Calculated properties

Crystal & Symmetry & System & Functional & Remark & Formation energy from the elements [eV/atom] & expt. \\
\hline
Co21Mn2Ti5 & P-3m1 & - & DFT-PBE & - & -0.1 & - \\
In3GaN3Sb & Pm & - & vdW-DF-C09 & - & 0.0 & - \\
CdZn & P-6m2 & - & DFT (r2SCAN) & doubtful: it includes the strain energy of another functional's geometry & 0.1 & - \\
AlBiO3 & R3m & - & DFT (LDA) & - & -2.5 & - \\
Y2AuO4 & I4/mmm & - & WC & - & -2.6 & - \\
CdGe2O6Zn & R3 & - & RPBE+D3 & - & -1.5 & - \\
nickel monosilicide & Pmmn & - & DFT-PBEsol & doubtful: it includes the strain energy of another functional's geometry & -0.5 & NiSi (Pnma): formation enthalpy -20.5 kcal/mol, or -0.444 eV/atom (298 K, listed as formation energy) \\
SbAgSn2In2 & P-6m2 & - & DFT-PBEsol & doubtful: it includes the strain energy of another functional's geometry & 0.1 & - \\
Sr2ZrSnO6 & I4/m & - & DFT-PBEsol & - & -2.9 & - \\
CuRh & P-6m2 & - & r2SCAN+rVV10 & - & 0.1 & - \\
La5O9Y & P3m1 & - & DFT-PBEsol & - & -3.5 & - \\
GeSiSn & P3m1 & - & RPBE & - & 0.1 & - \\
CoRuSi2 & P21 & - & SevenNet-l3i5 (machine-learned potential) & - & -0.6 & - \\
FeGeTa & P-62m & - & DFT-PBEsol & - & -0.4 & - \\
O2SnZn & P4mm & - & PBE+D3 & doubtful: it includes the strain energy of another functional's geometry & -1.1 & - \\
Cd5S2Se4Zn & P3m1 & - & DFT-PBEsol & - & -0.6 & - \\
Bi2RuFeO6 & R3 & - & AM05 & - & -1.1 & - \\
MoNbSSe3 & P3m1 & - & rev-vdW-DF2 & - & -0.8 & - \\
GeSiSn2 & C2/m & - & PET-OMAD-S (machine-learned potential) & - & 0.1 & - \\
Au3Ag3In2 & Pmm2 & - & PET-MAD-S 1.6 (machine-learned potential) & - & 0.0 & - \\
Au2Ge & P63/mmc & - & DFT-PBEsol & - & 0.1 & - \\
hafnium germanate & I-4m2 & - & DFT (LDA) & - & -2.9 & - \\
Mo5N6Zr & C2/m & - & rVV10 & doubtful: it includes the strain energy of another functional's geometry & -0.6 & - \\
In2Ga2As3Sb & Cm & - & DFT (LDA) & - & -0.2 & - \\
KO6ScSn2 & P4/mmm & - & DFT-PBEsol & - & -1.9 & - \\
Zn3PbTe4 & P63mc & - & MACE-MPA-0 (machine-learned potential) & - & -0.4 & - \\
MgMnSe2 & Cm & - & DFT-PBE & - & -0.8 & - \\
iron palladium & R-3m & spins ferromagnetic & DFT-PBE & - & 0.0 & - \\
O6Si2Sn & C222 & - & rev-vdW-DF2 & doubtful: it includes the strain energy of another functional's geometry & -2.4 & - \\
GaN5Sc3Y & Cm & - & DFT-PBE & doubtful: it includes the strain energy of another functional's geometry & -1.4 & - \\
Hf2Ta3N5 & R-3m & - & LAK & doubtful: it includes the strain energy of another functional's geometry & -1.2 & - \\
CdMg2O6Sn3 & P4mm & - & DFT (LDA) & doubtful: it includes the strain energy of another functional's geometry & -1.5 & - \\